Computed values

formula	symmetry	system	functional	remark	result
bare non-crystalline InGaZnO4	-	surface Zn atom (bonded to 3 O, and to F of the adsorbate; 1.5 Å below the adsorbate-free surface's top heavy atom) beside reacted HF (split into F (on In and Zn) and H (on O)), 0.86 nm⁻² coverage	r²SCAN on r²SCAN+rVV10 geometries	one small patch, and a learned potential made the glass; other products may be lower	Bader atomic charge q(Zn) in the electronic ground state 1.32 e; atoms-in-molecules (AIM) charge on Zn with the core vacancy present and its charge counted 1.92 e
wurtzite ZnO	P63mc	Li on Zn's site next to Sn on Zn's site, charge +1	r²SCAN	-	Bader charge on a single Zn atom at 3.5 Å from the defect centre 1.27 e; q_Bader(Zn) averaged over 3 atoms 4.1 Å from the defect center 1.26 e; q_Bader(Zn) averaged over 2 atoms 4.4 Å from the defect center 1.27 e; Bader charge on a single O atom at 5.0 Å from the defect centre -1.27 e